With PBEsol, we obtain for ScTaO4 (space group Pc) a formation energy from the elements of -3.28 eV atom⁻¹. With LDA, we obtain for WSeTe (space group P-3m1) (remark: doubtful: it includes the strain energy of another functional's geometry) a formation energy from the elements of -0.32 eV atom⁻¹.